First-principles data

CdCs2O4Ti [I-4, #82] / GGA-PBEsol / mean atomic volume: 20 Å³/atom